First-principles data

* orthorhombic CdMgTe2 [Pmn21]: r2SCAN+SOC formation energy per atom -0.80 eV/atom
* monoclinic TaWGe2Si2 [Cm]: SevenNet-0 (machine-learned potential) formation energy per atom -0.25 eV/atom
* SrMg2Cu2 [I4/mmm]: MS1 formation energy per atom -0.07 eV/atom
* tetragonal CuRu [P4/nmm]: optB86b-vdW formation energy per atom 0.16 eV/atom